At the Meep, on r2SCAN with the gap of HSE06 level, Mn2TeO6 (P42/mnm) shows a wire-grid polarizer extinction ratio at 365 nm of 18.7 dB and a wire-grid transmission for the passed polarisation at 365 nm of 63 %.
According to Meep, on r2SCAN, MnCo5Al4 (P4/mmm) has a wire-grid polarizer extinction ratio at 365 nm of 26.2 dB and a wire-grid transmission for the passed polarisation at 365 nm of 65 %.
At the Meep, on r2SCAN level, ScRhGe (P-62m) shows a wire-grid polarizer extinction ratio at 365 nm of 29.4 dB and a wire-grid transmission for the passed polarisation at 365 nm of 66 %.
According to Meep, on r2SCAN, α-cobalt (P63/mmc) has a wire-grid polarizer extinction ratio at 365 nm of 28.7 dB and a wire-grid transmission for the passed polarisation at 365 nm of 72 %.
At the Meep, on r2SCAN level, Y4SbTe3 (R-3m) shows a wire-grid polarizer extinction ratio at 365 nm of 14.2 dB and a wire-grid transmission for the passed polarisation at 365 nm of 72 %.
According to Meep, on r2SCAN, Tb2NiSi2 (C2/m) has a wire-grid polarizer extinction ratio at 365 nm of 29.0 dB and a wire-grid transmission for the passed polarisation at 365 nm of 65 %.
At the Meep, on r2SCAN level, MnNi5 (P4/mmm) shows a wire-grid polarizer extinction ratio at 365 nm of 27.7 dB and a wire-grid transmission for the passed polarisation at 365 nm of 70 %.
According to Meep, on r2SCAN+U with the gap of HSE06, SrNi4O8 (R-3m) has a wire-grid polarizer extinction ratio at 365 nm of 13.4 dB and a wire-grid transmission for the passed polarisation at 365 nm of 77 %.
At the Meep, on r2SCAN level, Sc2ZnN (P63/mmc) shows a wire-grid polarizer extinction ratio at 365 nm of 16.4 dB and a wire-grid transmission for the passed polarisation at 365 nm of 67 %.
At the Meep, on r2SCAN level, HoCo2Ge2 (I4/mmm) shows a wire-grid polarizer extinction ratio at 365 nm of 24.1 dB and a wire-grid transmission for the passed polarisation at 365 nm of 66 %.
At the Meep, on r2SCAN level, LiGdSn2 (P4/mmm) shows a wire-grid polarizer extinction ratio at 365 nm of 23.4 dB and a wire-grid transmission for the passed polarisation at 365 nm of 65 %.
At the Meep, on r2SCAN level, cubic perovskite barium bismuthate shows a wire-grid polarizer extinction ratio at 365 nm of 4.3 dB and a wire-grid transmission for the passed polarisation at 365 nm of 80 %.
According to Meep, on r2SCAN, Sc5Se3 (Pnma) has a wire-grid polarizer extinction ratio at 365 nm of 14.7 dB and a wire-grid transmission for the passed polarisation at 365 nm of 62 %.
According to Meep, on r2SCAN, Hf2MnZn (P4/mmm) has a wire-grid polarizer extinction ratio at 365 nm of 40.7 dB and a wire-grid transmission for the passed polarisation at 365 nm of 63 %.
According to Meep, on r2SCAN+rVV10 with the gap of HSE06, Co(SO4)F (P-1) has a wire-grid polarizer extinction ratio at 365 nm of 11.9 dB and a wire-grid transmission for the passed polarisation at 365 nm of 72 %.
According to Meep, on r2SCAN, Sr3Ga (P63/m) has a wire-grid polarizer extinction ratio at 365 nm of 12.8 dB and a wire-grid transmission for the passed polarisation at 365 nm of 56 %.
According to Meep, on r2SCAN, CrP2Se6 (R3) has a wire-grid polarizer extinction ratio at 365 nm of 19.5 dB and a wire-grid transmission for the passed polarisation at 365 nm of 71 %.
According to Meep, on r2SCAN, L12 Fe3Ga (Pm-3m) has a wire-grid polarizer extinction ratio at 365 nm of 23.7 dB and a wire-grid transmission for the passed polarisation at 365 nm of 66 %.
At the Meep, on r2SCAN level, Tb2Rh6Si (Fm-3m) shows a wire-grid polarizer extinction ratio at 365 nm of 28.0 dB and a wire-grid transmission for the passed polarisation at 365 nm of 66 %.
According to Meep, on r2SCAN, SmScSi (I4/mmm) has a wire-grid polarizer extinction ratio at 365 nm of 22.1 dB and a wire-grid transmission for the passed polarisation at 365 nm of 65 %.
At the Meep, on r2SCAN+rVV10 level, SrRhP (P21/c) shows a wire-grid polarizer extinction ratio at 365 nm of 17.5 dB and a wire-grid transmission for the passed polarisation at 365 nm of 64 %.
According to Meep, on r2SCAN, L21 GdCu2In has a wire-grid polarizer extinction ratio at 365 nm of 28.3 dB and a wire-grid transmission for the passed polarisation at 365 nm of 65 %.
According to an index that was given by hand, Hf3AlC2 MAX phase (P63/mmc) (gap: HSE06, wavelength: 365, period: 100, width: 30, height: 150) (remark: with an index that was given by hand) has a wire-grid polarizer extinction ratio at 365 nm of 25.9 dB, a wire-grid transmission for the passed polarisation at 365 nm of 65 %, a n_film(365 nm) of 2.57 and a k_film(365 nm) of 2.14.
According to Meep, on r2SCAN with the gap of HSE06, Co3PdO6 (P2/m) has a wire-grid polarizer extinction ratio at 365 nm of 38.3 dB and a wire-grid transmission for the passed polarisation at 365 nm of 62 %.